Computed values

Crystal  Case  Theory  Remark  Result
Al on In's site with added H near the interface of amorphous HfO2 on amorphous In3GaZn2O8  1.5 Å into the amorphous In3GaZn2O8 from interface 1  r2SCAN  one site in one model; a metastable level in HSE06; the glass itself may hold the carrier; the same calculation in HSE06 missed its lab check  ε(0/-1) − E_VBM, a-In3GaZn2O8 0.46 eV
Al_In with added H near the a-Al2O3/a-In3GaZn2O8 interface  0.1 Å into the amorphous Al2O3 from interface 1  r2SCAN  one site in one model; one charge is only metastable; the glass itself may hold the carrier; includes a wider rearrangement of the stack; its depth differs with its charge; the same calculation in HSE06 missed its lab check  ε(+3/+1) − E_VBM, a-In3GaZn2O8 -0.24 eV; ε(+2/+1) − E_VBM, a-In3GaZn2O8 -0.45 eV